Calculated properties

compound & space group & method & enthalpy of formation [eV atom⁻¹] & observed \\
\hline
VCl3 & R-3 & r2SCAN0 & -1.95 & formation enthalpy -581 kJ/mol (BiI3 type) \\